When Si4CGe3 (space group Amm2) is calculated with PET-OMat-S (machine-learned potential), the volume per atom is 18.6 Å^3/atom.